Relaxed structures from a DFT study of these cases:
- a 2-atom Fe cluster on monolayer MoSe2
- a single Fe adatom on monolayer MoSe2
- a 3-atom Fe cluster on monolayer MoSe2
- a 4-atom Fe cluster on monolayer MoSe2
- a 5-atom Fe cluster on monolayer MoSe2
- a 6-atom Fe cluster on monolayer MoSe2

They can include metastable forms and reference structures, such as a clean host or a free molecule. Learned potentials proposed many of the starting structures, and made any amorphous part.

A slab (Fe4Mo16Se32, net moment 10 μB), relaxed in PBEsol:
52
Lattice="13.0708 0 0 6.5354 11.3196 0 0 0 21.5617" pbc="T T F"
Se 8.158 0.95 1.92
Se 9.805 3.751 1.905
Se 13.09 3.762 1.938
Se 8.159 6.563 1.888
Se 11.459 6.591 1.896
Se 14.724 6.592 1.938
Se 13.091 9.443 1.905
Se 9.833 9.462 1.888
Se 1.583 0.925 2.021
Se 11.462 0.922 1.984
Se 4.87 0.958 1.954
Se 3.251 3.783 1.982
Se 6.507 3.794 1.954
Se 4.892 6.657 2.021
Se 6.518 9.443 2.009
Se 16.37 9.422 1.984
Mo 8.26 8.438 3.532
Mo 6.526 0.003 3.587
Mo 9.777 0.015 3.595
Mo 4.889 2.837 3.629
Mo 8.162 2.837 3.587
Mo 14.683 2.841 3.646
Mo 11.443 2.859 3.593
Mo 9.812 5.648 3.553
Mo 6.555 5.679 3.624
Mo 13.076 5.657 3.592
Mo 16.318 5.673 3.647
Mo 11.451 8.488 3.553
Mo 14.683 8.47 3.593
Mo 9.796 11.293 3.624
Mo 17.972 8.53 3.701
Mo 19.571 11.3 3.701
Se 9.796 3.798 5.242
Se 8.23 6.581 5.247
Se 11.434 6.605 5.222
Se 9.852 9.392 5.247
Se 13.046 9.427 5.241
Se 4.904 0.931 5.272
Se 8.133 0.964 5.255
Se 11.325 1.034 5.349
Se 3.261 3.777 5.303
Se 6.547 3.777 5.272
Se 13.049 3.799 5.286
Se 14.671 6.609 5.286
Se 16.204 9.485 5.349
Se 1.654 0.952 5.371
Se 4.904 6.582 5.371
Se 6.798 9.281 5.359
Fe 18.04 8.737 6.522
Fe 19.427 11.137 6.521
Fe 17.269 10.784 7.21
Fe 5.858 9.825 8.348

A slab (Fe4Mo16Se32, net moment 10 μB), relaxed in rev-vdW-DF2:
52
Lattice="13.2148 0 0 6.6074 11.4444 0 0 0 21.7994" pbc="T T F"
Se 9.913 3.794 1.937
Se 8.251 6.636 1.919
Se 11.583 6.664 1.93
Se 13.234 9.546 1.937
Se 9.942 9.564 1.919
Se 11.585 0.934 2.015
Se 4.925 0.968 1.984
Se 8.248 0.96 1.951
Se 3.287 3.824 2.01
Se 6.58 3.834 1.984
Se 13.232 3.805 1.969
Se 14.884 6.666 1.969
Se 6.593 9.545 2.04
Se 16.546 9.528 2.015
Se 1.603 0.935 2.051
Se 4.947 6.728 2.051
Mo 6.597 0.003 3.627
Mo 9.886 0.015 3.635
Mo 8.252 2.869 3.627
Mo 11.568 2.89 3.633
Mo 9.92 5.71 3.596
Mo 13.22 5.719 3.633
Mo 8.352 8.53 3.572
Mo 11.578 8.582 3.596
Mo 14.844 8.564 3.633
Mo 4.943 2.868 3.667
Mo 14.845 2.873 3.685
Mo 6.628 5.741 3.663
Mo 16.497 5.734 3.685
Mo 18.168 8.623 3.741
Mo 9.905 11.418 3.663
Mo 19.787 11.426 3.741
Se 4.957 0.943 5.321
Se 8.222 0.975 5.303
Se 6.617 3.819 5.321
Se 9.904 3.838 5.293
Se 13.194 3.84 5.335
Se 8.318 6.653 5.297
Se 11.56 6.677 5.274
Se 14.834 6.681 5.335
Se 9.96 9.497 5.297
Se 13.191 9.532 5.293
Se 1.671 0.964 5.419
Se 11.452 1.038 5.397
Se 3.297 3.819 5.351
Se 4.957 6.654 5.418
Se 6.862 9.39 5.403
Se 16.39 9.59 5.397
Fe 18.244 8.841 6.614
Fe 19.636 11.252 6.613
Fe 17.48 10.89 7.34
Fe 5.956 9.914 8.463

A slab (Fe5Mo16Se32, net moment 16 μB), relaxed in r2SCAN+rVV10:
53
Lattice="13.2152 0 0 6.6076 11.4447 0 0 0 21.8" pbc="T T F"
Se 1.645 0.955 1.988
Se 4.955 0.957 1.988
Se 8.267 0.95 1.99
Se 11.566 0.953 1.995
Se 3.303 3.819 1.984
Se 6.607 3.821 1.981
Se 9.914 3.815 1.989
Se 13.211 3.812 1.983
Se 8.256 6.674 1.992
Se 11.563 6.668 1.973
Se 14.866 6.673 1.986
Se 6.583 9.539 2.03
Se 9.899 9.541 1.996
Se 13.224 9.535 1.978
Se 16.546 9.522 2.046
Se 4.955 6.707 2.05
Mo 3.296 0.023 3.645
Mo 4.956 2.867 3.644
Mo 8.256 2.863 3.641
Mo 11.565 2.861 3.649
Mo 14.865 2.865 3.642
Mo 9.922 5.724 3.646
Mo 13.21 5.717 3.641
Mo 8.237 8.569 3.644
Mo 11.579 8.566 3.627
Mo 14.845 8.559 3.65
Mo 13.214 11.441 3.644
Mo 9.922 0.026 3.659
Mo 13.214 0.019 3.662
Mo 6.624 5.707 3.652
Mo 16.49 5.707 3.654
Mo 4.985 8.595 3.72
Se 1.657 0.979 5.314
Se 4.96 0.962 5.3
Se 8.249 0.969 5.303
Se 11.563 0.97 5.327
Se 3.296 3.799 5.307
Se 6.617 3.803 5.309
Se 9.911 3.814 5.304
Se 13.213 3.817 5.301
Se 8.273 6.66 5.324
Se 11.568 6.673 5.305
Se 14.847 6.663 5.313
Se 9.929 9.53 5.266
Se 13.2 9.533 5.3
Se 16.442 9.577 5.338
Se 4.948 6.565 5.397
Se 6.714 9.605 5.458
Fe 18.172 8.596 6.667
Fe 9.255 8.874 7.578
Fe 5.867 6.762 7.774
Fe 8.194 6.851 7.787
Fe 6.933 8.842 7.939

A slab (Fe5Mo16Se32, net moment 16 μB), relaxed in r2SCAN+rVV10:
53
Lattice="13.2152 0 0 6.6076 11.4447 0 0 0 21.8" pbc="T T F"
Se 1.665 0.953 2.012
Se 4.931 0.959 1.988
Se 8.271 0.957 1.966
Se 11.57 0.958 2.001
Se 3.306 3.823 2.006
Se 6.596 3.804 1.985
Se 9.914 3.812 1.983
Se 13.219 3.825 2.013
Se 4.936 6.671 1.988
Se 8.254 6.678 1.979
Se 11.564 6.678 2.02
Se 14.857 6.657 1.996
Se 6.613 9.54 1.984
Se 9.92 9.534 2.03
Se 13.199 9.527 2.035
Se 16.529 9.548 1.966
Mo 6.607 0.051 3.626
Mo 8.258 2.857 3.633
Mo 6.6 5.719 3.633
Mo 9.887 5.712 3.64
Mo 8.239 8.571 3.646
Mo 14.915 8.568 3.632
Mo 18.17 8.587 3.633
Mo 16.513 11.44 3.644
Mo 3.317 0.004 3.678
Mo 1.659 2.865 3.665
Mo 4.951 2.859 3.654
Mo 11.559 2.866 3.656
Mo 13.216 5.73 3.678
Mo 16.51 5.724 3.663
Mo 11.542 8.557 3.686
Mo 6.612 11.438 3.656
Se 4.981 0.94 5.344
Se 1.645 0.96 5.321
Se 8.261 0.96 5.309
Se 11.559 0.95 5.303
Se 3.309 3.818 5.321
Se 6.613 3.823 5.297
Se 9.893 3.806 5.302
Se 13.217 3.803 5.32
Se 4.966 6.68 5.298
Se 8.238 6.663 5.301
Se 14.861 6.709 5.348
Se 6.593 9.529 5.306
Se 16.538 9.537 5.307
Se 11.535 6.605 5.357
Se 9.864 9.542 5.367
Se 13.345 9.614 5.355
Fe 11.707 8.609 6.708
Fe 13.8 7.877 7.525
Fe 11.495 10.821 7.47
Fe 13.784 10.24 7.655
Fe 12.208 9.033 8.913

A slab (Fe5Mo16Se32, net moment 16 μB), relaxed in r2SCAN+rVV10:
53
Lattice="13.2152 0 0 6.6076 11.4447 0 0 0 21.8" pbc="T T F"
Se 1.64 0.956 1.967
Se 4.976 0.956 1.996
Se 8.251 0.953 2.008
Se 11.559 0.958 1.998
Se 3.317 3.807 1.989
Se 6.607 3.814 2.002
Se 9.911 3.824 2.01
Se 13.215 3.817 1.987
Se 4.966 6.668 1.987
Se 8.266 6.658 1.993
Se 11.564 6.683 2.024
Se 14.872 6.672 1.982
Se 6.599 9.546 1.967
Se 9.931 9.528 2.035
Se 13.212 9.535 2.022
Se 16.519 9.539 1.984
Mo 3.29 0.046 3.634
Mo 1.651 2.856 3.636
Mo 3.308 5.718 3.641
Mo 13.235 5.713 3.645
Mo 4.958 8.584 3.634
Mo 8.215 8.569 3.632
Mo 14.886 8.568 3.642
Mo 6.612 11.442 3.644
Mo 6.603 -0.001 3.674
Mo 4.958 2.862 3.658
Mo 8.255 2.864 3.661
Mo 11.568 2.865 3.656
Mo 6.607 5.718 3.656
Mo 9.908 5.728 3.674
Mo 11.59 8.569 3.685
Mo 16.517 11.44 3.653
Se 4.936 0.941 5.339
Se 1.644 0.964 5.311
Se 8.269 0.96 5.318
Se 11.567 0.95 5.304
Se 3.296 3.82 5.302
Se 6.604 3.817 5.318
Se 9.911 3.805 5.319
Se 13.232 3.806 5.306
Se 4.949 6.679 5.301
Se 8.26 6.701 5.338
Se 14.884 6.665 5.305
Se 6.595 9.537 5.308
Se 16.535 9.528 5.302
Se 11.584 6.62 5.362
Se 13.281 9.547 5.36
Se 9.775 9.615 5.37
Fe 11.45 8.661 6.69
Fe 9.482 7.629 7.486
Fe 11.284 10.879 7.489
Fe 9.132 9.948 7.698
Fe 10.896 8.968 8.906

A slab (Fe5Mo16Se32, net moment 16 μB), relaxed in r2SCAN+rVV10:
53
Lattice="13.2152 0 0 6.6076 11.4447 0 0 0 21.8" pbc="T T F"
Se 4.952 0.952 1.945
Se 1.616 0.945 2.037
Se 8.263 0.945 1.964
Se 11.588 0.933 2.023
Se 3.293 3.818 1.977
Se 6.602 3.822 1.964
Se 9.918 3.819 1.959
Se 13.224 3.818 1.978
Se 4.952 6.698 1.995
Se 8.254 6.708 2.024
Se 11.571 6.681 1.978
Se 14.87 6.677 1.979
Se 9.885 9.51 2.038
Se 13.213 9.526 1.977
Se 16.537 9.523 1.994
Se 6.623 9.545 2.092
Mo 3.33 0.016 3.618
Mo 6.6 0.002 3.618
Mo 4.954 2.854 3.618
Mo 8.261 2.862 3.618
Mo 11.568 2.889 3.63
Mo 6.577 5.713 3.638
Mo 9.938 5.712 3.631
Mo 13.22 5.725 3.64
Mo 16.517 5.726 3.641
Mo 14.869 8.58 3.64
Mo 16.496 11.423 3.637
Mo 14.865 2.887 3.659
Mo 8.254 8.581 3.724
Mo 11.585 8.569 3.658
Mo 18.161 8.578 3.691
Mo 19.818 11.441 3.722
Se 4.969 0.962 5.285
Se 8.235 0.958 5.279
Se 11.466 1.017 5.308
Se 3.322 3.826 5.298
Se 6.599 3.791 5.28
Se 9.906 3.811 5.285
Se 13.21 3.83 5.308
Se 8.265 6.559 5.31
Se 4.941 6.65 5.323
Se 11.575 6.664 5.308
Se 14.867 6.676 5.299
Se 13.235 9.548 5.298
Se 16.489 9.537 5.322
Se 1.752 1.011 5.368
Se 10.013 9.595 5.369
Se 6.53 9.496 5.588
Fe 13.127 0.143 6.764
Fe 8.335 8.441 6.754
Fe 2.008 0.606 7.777
Fe 9.787 10.014 7.775
Fe 7.467 10.033 8.224

A slab (Fe5Mo16Se32, net moment 16 μB), relaxed in r2SCAN+rVV10:
53
Lattice="13.2152 0 0 6.6076 11.4447 0 0 0 21.8" pbc="T T F"
Se 1.644 0.946 2.002
Se 11.571 0.946 2.002
Se 4.956 0.965 2.005
Se 8.259 0.965 2.005
Se 3.304 3.797 1.986
Se 6.607 3.83 2.034
Se 9.912 3.796 1.986
Se 13.215 3.806 1.988
Se 4.965 6.665 2.024
Se 8.249 6.665 2.024
Se 11.57 6.68 1.976
Se 14.86 6.679 1.976
Se 6.607 9.549 1.977
Se 9.915 9.544 1.985
Se 13.214 9.548 1.996
Se 16.515 9.544 1.984
Mo 9.947 5.698 3.635
Mo 13.215 5.721 3.637
Mo 16.483 5.698 3.636
Mo 8.253 8.61 3.636
Mo 11.564 8.582 3.647
Mo 14.867 8.582 3.646
Mo 18.178 8.611 3.636
Mo 3.303 0.002 3.654
Mo 6.607 0.008 3.66
Mo 9.912 0.001 3.653
Mo 1.651 2.858 3.652
Mo 4.941 2.868 3.671
Mo 8.274 2.868 3.671
Mo 11.565 2.858 3.652
Mo 6.607 5.716 3.7
Mo 6.608 11.432 3.667
Se 4.949 0.948 5.32
Se 8.267 0.948 5.319
Se 1.653 0.956 5.317
Se 11.562 0.955 5.317
Se 3.286 3.816 5.324
Se 9.929 3.816 5.324
Se 13.216 3.817 5.305
Se 4.858 6.715 5.323
Se 8.357 6.715 5.323
Se 11.579 6.672 5.304
Se 14.851 6.673 5.304
Se 9.913 9.54 5.308
Se 13.215 9.536 5.308
Se 16.517 9.54 5.307
Se 6.608 3.778 5.374
Se 6.608 9.506 5.354
Fe 6.607 5.812 6.828
Fe 4.755 6.981 7.708
Fe 8.455 6.988 7.707
Fe 6.602 8.374 7.752
Fe 6.606 6.412 9.075

A slab (Fe5Mo16Se32, net moment 16 μB), relaxed in r2SCAN+rVV10:
53
Lattice="13.2152 0 0 6.6076 11.4447 0 0 0 21.8" pbc="T T F"
Se 1.662 0.951 2.008
Se 4.934 0.96 1.991
Se 8.27 0.958 1.967
Se 11.569 0.956 1.998
Se 3.302 3.819 2.001
Se 6.596 3.809 1.984
Se 9.911 3.812 1.984
Se 13.217 3.822 2.006
Se 4.941 6.67 1.988
Se 8.253 6.677 1.981
Se 11.562 6.677 2.018
Se 14.859 6.659 1.997
Se 6.611 9.539 1.986
Se 9.919 9.533 2.028
Se 13.197 9.527 2.032
Se 16.529 9.546 1.967
Mo 6.614 0.047 3.63
Mo 8.257 2.858 3.635
Mo 6.602 5.72 3.638
Mo 9.888 5.713 3.641
Mo 8.241 8.571 3.647
Mo 14.913 8.575 3.633
Mo 18.17 8.585 3.636
Mo 16.515 11.441 3.645
Mo 3.312 0.002 3.675
Mo 1.655 2.863 3.661
Mo 4.954 2.866 3.654
Mo 11.56 2.864 3.654
Mo 13.215 5.724 3.674
Mo 16.517 5.722 3.661
Mo 11.543 8.559 3.684
Mo 6.61 11.439 3.655
Se 4.977 0.946 5.337
Se 1.643 0.96 5.321
Se 8.263 0.962 5.311
Se 11.559 0.951 5.305
Se 3.308 3.817 5.317
Se 6.613 3.822 5.302
Se 9.895 3.805 5.303
Se 13.216 3.802 5.32
Se 4.965 6.68 5.303
Se 8.241 6.665 5.306
Se 14.863 6.701 5.338
Se 6.593 9.53 5.307
Se 16.535 9.538 5.309
Se 11.538 6.604 5.358
Se 9.863 9.544 5.367
Se 13.348 9.62 5.37
Fe 11.707 8.611 6.693
Fe 13.806 7.86 7.497
Fe 11.561 10.832 7.458
Fe 13.83 10.213 7.683
Fe 12.223 9.016 8.902

A slab (Fe5Mo16Se32, net moment 14 μB), relaxed in PBEsol:
53
Lattice="13.0708 0 0 6.5354 11.3196 0 0 0 21.5617" pbc="T T F"
Se 4.894 0.939 1.913
Se 8.176 0.941 1.925
Se 3.264 3.774 1.919
Se 6.537 3.78 1.926
Se 9.808 3.776 1.926
Se 13.07 3.776 1.919
Se 4.907 6.617 1.936
Se 11.439 6.6 1.918
Se 14.706 6.604 1.918
Se 13.07 9.43 1.919
Se 16.353 9.431 1.935
Se 1.595 0.927 1.99
Se 11.473 0.916 1.993
Se 8.164 6.648 1.994
Se 9.77 9.407 1.989
Se 6.564 9.449 2.061
Mo 3.277 0.005 3.592
Mo 6.532 -0.001 3.581
Mo 4.899 2.828 3.582
Mo 8.171 2.831 3.59
Mo 11.451 2.854 3.596
Mo 14.695 2.861 3.597
Mo 6.51 5.653 3.604
Mo 9.831 5.66 3.596
Mo 13.074 5.662 3.588
Mo 16.337 5.662 3.586
Mo 11.459 8.466 3.596
Mo 14.706 8.487 3.586
Mo 17.945 8.474 3.632
Mo 16.32 11.301 3.603
Mo 0.007 0.014 3.709
Mo 8.185 8.489 3.709
Se 14.704 6.603 5.249
Se 8.145 0.945 5.255
Se 1.739 1.028 5.348
Se 4.914 0.95 5.251
Se 11.324 1.022 5.328
Se 3.277 3.789 5.251
Se 6.525 3.752 5.255
Se 9.805 3.774 5.255
Se 13.073 3.792 5.27
Se 8.181 6.466 5.329
Se 4.88 6.573 5.279
Se 11.454 6.596 5.27
Se 13.089 9.433 5.25
Se 16.301 9.429 5.279
Se 9.929 9.481 5.347
Se 6.416 9.364 5.471
Fe 13.031 0.062 6.547
Fe 8.204 8.425 6.545
Fe 1.827 0.5 7.718
Fe 9.514 9.821 7.72
Fe 7.267 9.855 8.119

A slab (Fe5Mo16Se32, net moment 12 μB), relaxed in rev-vdW-DF2:
53
Lattice="13.2148 0 0 6.6074 11.4444 0 0 0 21.7994" pbc="T T F"
Se 4.984 0.97 1.95
Se 4.959 6.63 1.931
Se 16.481 9.563 1.931
Se 1.644 0.953 1.99
Se 8.279 0.969 2
Se 11.572 0.957 2.016
Se 3.306 3.8 1.956
Se 6.631 3.824 2
Se 9.924 3.822 2.03
Se 13.191 3.809 1.985
Se 8.266 6.682 2.015
Se 11.546 6.658 1.984
Se 14.846 6.664 1.962
Se 6.607 9.537 1.995
Se 9.905 9.531 1.99
Se 13.204 9.547 1.956
Mo 3.344 0.024 3.622
Mo 6.611 0.003 3.646
Mo 4.96 2.862 3.646
Mo 14.861 2.89 3.642
Mo 3.301 5.71 3.621
Mo 18.087 8.535 3.574
Mo 11.584 8.565 3.64
Mo 14.855 8.588 3.621
Mo 13.217 0.007 3.664
Mo 8.268 2.866 3.685
Mo 11.581 2.857 3.699
Mo 6.598 5.737 3.669
Mo 9.916 5.739 3.698
Mo 13.202 5.715 3.657
Mo 8.266 8.58 3.663
Mo 16.527 11.428 3.67
Se 8.258 0.941 5.336
Se 4.972 0.963 5.324
Se 3.305 3.83 5.312
Se 6.596 3.821 5.336
Se 4.915 6.671 5.307
Se 11.581 6.689 5.349
Se 14.87 6.678 5.296
Se 6.454 9.447 5.271
Se 13.228 9.53 5.312
Se 16.494 9.504 5.307
Se 11.561 0.943 5.423
Se 1.747 1.005 5.358
Se 9.918 3.819 5.363
Se 13.234 3.825 5.35
Se 8.249 6.678 5.424
Se 10.002 9.593 5.356
Fe 8.169 8.823 6.611
Fe 6.776 11.243 6.615
Fe 1.969 0.558 7.771
Fe 9.727 10.005 7.766
Fe 7.539 10.07 8.495

A slab (Fe5Mo16Se32, net moment 16 μB), relaxed in PBEsol:
53
Lattice="13.0708 0 0 6.5354 11.3196 0 0 0 21.5617" pbc="T T F"
Se 3.272 3.754 1.939
Se 9.799 3.754 1.939
Se 13.071 3.763 1.935
Se 11.443 6.607 1.922
Se 14.698 6.607 1.922
Se 6.535 9.445 1.929
Se 9.803 9.439 1.938
Se 13.071 9.445 1.947
Se 16.339 9.439 1.938
Se 1.624 0.934 1.955
Se 11.447 0.933 1.954
Se 4.902 0.957 1.958
Se 8.168 0.958 1.958
Se 6.536 3.798 1.999
Se 4.92 6.59 1.989
Se 8.151 6.59 1.989
Mo 3.267 0.002 3.611
Mo 6.535 0.009 3.618
Mo 9.804 0.002 3.611
Mo 4.889 2.836 3.635
Mo 8.182 2.837 3.635
Mo 11.44 2.828 3.607
Mo 14.702 2.828 3.608
Mo 9.845 5.635 3.593
Mo 16.296 5.635 3.592
Mo 13.071 5.658 3.588
Mo 8.154 8.521 3.601
Mo 11.437 8.485 3.602
Mo 14.704 8.485 3.602
Mo 17.988 8.521 3.601
Mo 6.535 11.303 3.628
Mo 6.535 5.654 3.685
Se 1.637 0.947 5.28
Se 4.894 0.933 5.287
Se 8.177 0.933 5.286
Se 11.434 0.948 5.28
Se 3.247 3.775 5.288
Se 9.825 3.775 5.288
Se 13.071 3.777 5.266
Se 4.781 6.647 5.284
Se 8.29 6.647 5.285
Se 11.459 6.6 5.267
Se 14.683 6.6 5.267
Se 6.535 9.403 5.335
Se 9.808 9.437 5.273
Se 13.071 9.43 5.268
Se 16.334 9.437 5.273
Se 6.535 3.718 5.361
Fe 6.535 5.742 6.678
Fe 6.532 8.258 7.62
Fe 4.756 6.87 7.654
Fe 8.311 6.874 7.655
Fe 6.535 6.186 8.948

A slab (Fe5Mo16Se32, net moment 16 μB), relaxed in rev-vdW-DF2:
53
Lattice="13.2148 0 0 6.6074 11.4444 0 0 0 21.7994" pbc="T T F"
Se 1.642 0.947 1.985
Se 11.573 0.944 1.984
Se 4.958 0.967 1.989
Se 8.258 0.967 1.989
Se 3.306 3.798 1.972
Se 6.608 3.832 2.023
Se 9.906 3.8 1.972
Se 13.217 3.805 1.969
Se 4.967 6.668 2.015
Se 8.249 6.667 2.015
Se 11.568 6.676 1.956
Se 14.861 6.679 1.957
Se 6.608 9.548 1.959
Se 9.908 9.542 1.97
Se 13.217 9.549 1.98
Se 16.52 9.542 1.971
Mo 3.303 0.003 3.65
Mo 11.566 2.859 3.646
Mo 9.951 5.699 3.639
Mo 13.215 5.719 3.632
Mo 16.478 5.699 3.637
Mo 4.974 8.615 3.642
Mo 8.241 8.615 3.642
Mo 11.563 8.578 3.641
Mo 14.866 8.578 3.644
Mo 6.607 0.008 3.661
Mo 9.912 0.003 3.651
Mo 4.944 2.867 3.673
Mo 8.271 2.867 3.674
Mo 14.864 2.859 3.651
Mo 6.608 5.714 3.711
Mo 6.607 11.428 3.667
Se 4.947 0.945 5.336
Se 8.268 0.944 5.337
Se 1.655 0.955 5.33
Se 11.56 0.958 5.329
Se 3.285 3.815 5.338
Se 9.933 3.813 5.338
Se 13.213 3.817 5.318
Se 4.851 6.711 5.326
Se 8.363 6.712 5.326
Se 11.585 6.675 5.319
Se 14.846 6.673 5.319
Se 9.916 9.543 5.321
Se 13.213 9.533 5.319
Se 16.515 9.543 5.322
Se 6.607 3.768 5.402
Se 6.607 9.511 5.382
Fe 6.607 5.792 6.829
Fe 4.806 6.947 7.745
Fe 8.404 6.952 7.745
Fe 6.603 8.353 7.753
Fe 6.606 6.328 9.099

A slab (Fe6Mo16Se32, net moment 18 μB), relaxed in r2SCAN+rVV10:
54
Lattice="13.2152 0 0 6.6076 11.4447 0 0 0 21.8" pbc="T T F"
Se 1.661 0.952 2.008
Se 4.941 0.957 1.987
Se 8.264 0.955 1.978
Se 11.572 0.955 1.996
Se 3.302 3.814 1.998
Se 6.603 3.811 1.989
Se 9.912 3.811 1.982
Se 13.216 3.821 2.002
Se 4.949 6.673 1.989
Se 8.253 6.678 1.983
Se 11.558 6.69 2.017
Se 14.864 6.661 2.002
Se 6.614 9.538 1.994
Se 9.926 9.533 2.033
Se 13.192 9.523 2.043
Se 16.531 9.543 1.97
Mo 6.598 0.045 3.639
Mo 8.261 2.859 3.639
Mo 6.604 5.722 3.643
Mo 9.89 5.713 3.64
Mo 14.914 8.577 3.637
Mo 18.169 8.584 3.642
Mo 16.52 11.44 3.644
Mo 3.316 0.013 3.673
Mo 1.656 2.864 3.659
Mo 4.951 2.856 3.652
Mo 11.56 2.862 3.651
Mo 3.313 5.713 3.656
Mo 13.206 5.729 3.663
Mo 8.249 8.569 3.656
Mo 11.539 8.559 3.707
Mo 6.61 11.442 3.657
Se 1.646 0.963 5.32
Se 4.965 0.964 5.328
Se 8.266 0.965 5.302
Se 11.559 0.953 5.306
Se 3.312 3.811 5.316
Se 6.608 3.816 5.298
Se 9.9 3.806 5.303
Se 13.213 3.808 5.314
Se 4.963 6.676 5.305
Se 8.249 6.663 5.311
Se 14.866 6.689 5.316
Se 6.596 9.532 5.308
Se 16.538 9.541 5.309
Se 11.538 6.604 5.361
Se 9.852 9.554 5.358
Se 13.317 9.602 5.351
Fe 11.625 8.568 6.696
Fe 14.162 7.556 7.56
Fe 13.417 9.746 7.712
Fe 12.12 7.404 8.644
Fe 11.483 9.607 8.933
Fe 13.713 8.745 9.723

A slab (Fe6Mo16Se32, net moment 18 μB), relaxed in r2SCAN+rVV10:
54
Lattice="13.2152 0 0 6.6076 11.4447 0 0 0 21.8" pbc="T T F"
Se 8.266 0.948 1.982
Se 11.578 0.938 1.993
Se 1.645 0.96 1.999
Se 4.952 0.951 1.976
Se 3.296 3.815 1.984
Se 6.604 3.817 1.977
Se 9.905 3.814 1.986
Se 13.22 3.815 1.993
Se 4.942 6.68 1.99
Se 8.245 6.704 2.023
Se 11.565 6.677 1.966
Se 14.866 6.679 1.981
Se 9.87 9.534 2.04
Se 13.22 9.541 1.97
Se 16.537 9.533 1.995
Se 6.644 9.519 2.073
Mo 6.609 0.002 3.636
Mo 4.953 2.859 3.633
Mo 8.243 2.851 3.638
Mo 11.566 2.85 3.634
Mo 6.572 5.715 3.643
Mo 9.923 5.737 3.627
Mo 13.214 5.734 3.64
Mo 16.51 5.717 3.649
Mo 11.576 8.577 3.619
Mo 14.869 8.586 3.639
Mo 0.018 0.03 3.678
Mo 3.3 0.041 3.653
Mo 9.916 -0.001 3.652
Mo 1.662 2.863 3.657
Mo 4.944 8.554 3.669
Mo 8.279 8.551 3.739
Se 8.254 0.948 5.302
Se 1.664 0.972 5.334
Se 4.974 0.973 5.302
Se 11.554 0.967 5.315
Se 3.314 3.815 5.307
Se 6.59 3.795 5.297
Se 9.916 3.808 5.279
Se 13.206 3.83 5.302
Se 4.937 6.658 5.326
Se 11.568 6.699 5.312
Se 14.859 6.678 5.307
Se 13.223 9.535 5.29
Se 16.504 9.535 5.309
Se 8.243 6.513 5.407
Se 6.535 9.581 5.404
Se 10.036 9.621 5.411
Fe 8.327 8.518 6.5
Fe 12.557 4.669 7.575
Fe 10.274 4.671 7.67
Fe 11.398 6.726 7.776
Fe 10.153 8.795 7.844
Fe 9.025 6.743 7.976

A slab (Fe6Mo16Se32, net moment 20 μB), relaxed in r2SCAN+rVV10:
54
Lattice="13.2152 0 0 6.6076 11.4447 0 0 0 21.8" pbc="T T F"
Se 6.59 3.803 1.938
Se 1.638 0.945 2.005
Se 4.952 0.94 1.97
Se 8.275 0.926 1.986
Se 3.281 3.817 1.976
Se 9.923 3.776 1.989
Se 13.195 3.811 2.038
Se 4.927 6.704 1.982
Se 8.254 6.687 1.99
Se 11.583 6.683 1.951
Se 14.862 6.684 1.988
Se 6.619 9.547 2.038
Se 9.914 9.536 1.994
Se 13.227 9.534 1.983
Se 16.544 9.554 2.023
Se 11.586 0.975 2.067
Mo 3.309 0.008 3.646
Mo 6.606 -0.001 3.64
Mo 8.217 2.84 3.618
Mo 4.948 2.857 3.613
Mo 6.554 5.695 3.605
Mo 9.959 5.705 3.595
Mo 16.509 5.724 3.644
Mo 11.569 8.57 3.63
Mo 0.033 0.004 3.701
Mo 9.908 0.015 3.687
Mo 1.664 2.846 3.652
Mo 11.551 2.888 3.712
Mo 13.206 5.754 3.651
Mo 4.969 8.578 3.683
Mo 8.284 8.6 3.667
Mo 14.876 8.587 3.652
Se 8.239 6.577 5.247
Se 1.686 0.962 5.341
Se 4.963 0.967 5.292
Se 8.234 0.963 5.319
Se 3.32 3.811 5.294
Se 6.575 3.804 5.281
Se 9.78 3.855 5.341
Se 4.95 6.652 5.314
Se 11.528 6.671 5.345
Se 14.871 6.691 5.311
Se 13.218 9.537 5.297
Se 16.514 9.535 5.328
Se 9.985 9.551 5.335
Se 11.564 0.939 5.399
Se 13.295 3.891 5.39
Se 6.631 9.522 5.385
Fe 11.517 3.047 6.733
Fe 8.517 8.428 6.886
Fe 12.021 5.208 7.565
Fe 8.283 6.18 7.662
Fe 10.368 7.018 7.792
Fe 9.938 4.439 7.889

A slab (Fe6Mo16Se32, net moment 18 μB), relaxed in r2SCAN+rVV10:
54
Lattice="13.2152 0 0 6.6076 11.4447 0 0 0 21.8" pbc="T T F"
Se 1.651 0.945 1.971
Se 4.958 0.951 1.98
Se 8.251 0.959 1.995
Se 11.553 0.962 1.998
Se 3.31 3.812 1.963
Se 6.611 3.815 1.98
Se 9.905 3.841 2.031
Se 13.208 3.793 1.96
Se 4.963 6.68 1.971
Se 8.271 6.674 2.022
Se 14.882 6.694 1.959
Se 6.612 9.534 1.989
Se 9.919 9.528 2.022
Se 13.19 9.529 2.031
Se 16.507 9.542 1.997
Se 11.55 6.683 2.06
Mo 0.001 0.004 3.641
Mo 3.306 0.023 3.639
Mo 1.655 2.858 3.62
Mo 4.956 2.862 3.634
Mo 3.307 5.722 3.62
Mo 6.589 5.709 3.639
Mo 13.284 5.683 3.618
Mo 18.167 8.58 3.642
Mo 6.598 0.015 3.654
Mo 9.902 0.006 3.656
Mo 8.242 2.862 3.654
Mo 11.575 2.868 3.662
Mo 9.888 5.724 3.705
Mo 8.259 8.584 3.664
Mo 11.55 8.603 3.705
Mo 14.867 8.57 3.662
Se 11.569 0.948 5.307
Se 1.648 0.972 5.293
Se 4.949 0.972 5.309
Se 8.252 0.958 5.318
Se 3.303 3.816 5.28
Se 6.588 3.812 5.309
Se 13.248 3.798 5.303
Se 4.937 6.669 5.294
Se 14.897 6.656 5.304
Se 16.527 9.536 5.307
Se 6.584 9.55 5.308
Se 9.904 3.761 5.371
Se 11.719 6.586 5.356
Se 8.177 6.716 5.38
Se 9.836 9.589 5.381
Se 13.258 9.571 5.371
Fe 9.973 5.818 6.721
Fe 11.513 8.482 6.717
Fe 9.423 7.914 7.666
Fe 11.926 6.468 7.891
Fe 10 6.151 9.115
Fe 11.244 8.298 9.112
